According to binary-encounter-Bethe (BEB) theory on G0W0 levels//ωB97X-D3(BJ), gaseous InCl(NEtMe) (name: chloro(ethylmethylamido)indium) (remark: not checked against measurements) has an E(σ_max) for electron-impact ionization of 71 eV.
According to binary-encounter-Bethe (BEB) theory on G0W0 levels//ωB97X-D3(BJ), gaseous SiCl3(OtBu) (name: (tert-butoxy)trichlorosilane) (remark: not checked against measurements) has an E(σ_max) for electron-impact ionization of 74 eV.
According to binary-encounter-Bethe (BEB) theory on G0W0 levels//ωB97X-D3(BJ), gaseous GeFCl (name: chlorofluorogermylene) (remark: not checked against measurements) has an E(σ_max) for electron-impact ionization of 75 eV.
According to binary-encounter-Bethe (BEB) theory on G0W0 levels//ωB97X-D3(BJ), gaseous SeH(SiH3) (name: hydrido(silyl)selenium) (remark: not checked against measurements) has an E(σ_max) for electron-impact ionization of 58 eV.
At the binary-encounter-Bethe (BEB) theory on G0W0 levels//ωB97X-D3(BJ) level, gaseous Mg(NH2)(NHtBu) (name: amido(tert-butylamido)magnesium) (remark: not checked against measurements) shows an E(σ_max) for electron-impact ionization of 70 eV.
At the binary-encounter-Bethe (BEB) theory on G0W0 levels//ωB97X-D3(BJ) level, gaseous BBr3(NHMe2) (name: tribromo(dimethylamine)boron) (remark: not checked against measurements) shows an E(σ_max) for electron-impact ionization of 64 eV.
According to binary-encounter-Bethe (BEB) theory on Hartree-Fock orbitals with an ωB97M-V threshold, gaseous AlMe2(iPr-amd) (name: (N,N'-diisopropylacetamidinato)dimethylaluminium) (remark: not checked against measurements) has an E(σ_max) for electron-impact ionization of 75 eV.
At the binary-encounter-Bethe (BEB) theory on G0W0 levels//ωB97X-D3(BJ) level, gaseous InH2(OMe) (name: dihydrido(methoxo)indium) (remark: not checked against measurements) shows an E(σ_max) for electron-impact ionization of 80 eV.
At the binary-encounter-Bethe (BEB) theory on G0W0 levels//ωB97X-D3(BJ) level, gaseous In(NCO)3 (name: tris(isocyanato)indium) (remark: not checked against measurements) shows an E(σ_max) for electron-impact ionization of 94 eV.
According to binary-encounter-Bethe (BEB) theory on G0W0 levels//ωB97X-D3(BJ), gaseous GaHMeCl (name: chlorohydrido(methyl)gallium) (remark: not checked against measurements) has an E(σ_max) for electron-impact ionization of 71 eV.
At the binary-encounter-Bethe (BEB) theory on G0W0 levels//ωB97X-D3(BJ) level, gaseous GeHMe2 (name: hydridodimethylgermanium) (remark: not checked against measurements) shows an E(σ_max) for electron-impact ionization of 64 eV.
At the binary-encounter-Bethe (BEB) theory on Hartree-Fock orbitals with an ωB97M-V threshold level, gaseous MgCp2(NH3) (name: amminebis(cyclopentadienyl)magnesium) (remark: not checked against measurements) shows an E(σ_max) for electron-impact ionization of 70 eV.
At the binary-encounter-Bethe (BEB) theory on G0W0 levels//ωB97X-D3(BJ) level, gaseous BCpMe2 (name: (cyclopentadienyl)dimethylborane) (remark: not checked against measurements) shows an E(σ_max) for electron-impact ionization of 70 eV.
At the binary-encounter-Bethe (BEB) theory on G0W0 levels//ωB97X-D3(BJ) level, gaseous SnBr2I (name: dibromoiodotin) (remark: not checked against measurements) shows an E(σ_max) for electron-impact ionization of 55 eV.
According to binary-encounter-Bethe (BEB) theory on G0W0 levels//ωB97X-D3(BJ), gaseous CHFBrI (name: bromofluoroiodomethane) (remark: not checked against measurements) has an E(σ_max) for electron-impact ionization of 67 eV.
At the binary-encounter-Bethe (BEB) theory on G0W0 levels//ωB97X-D3(BJ) level, gaseous GeCl3(OiPr) (name: trichloro(isopropoxy)germane) (remark: not checked against measurements) shows an E(σ_max) for electron-impact ionization of 73 eV.
At the binary-encounter-Bethe (BEB) theory on G0W0 levels//ωB97X-D3(BJ) level, gaseous ZnMe(SiCl3) (name: methyl(trichlorosilyl)zinc) (remark: not checked against measurements) shows an E(σ_max) for electron-impact ionization of 70 eV.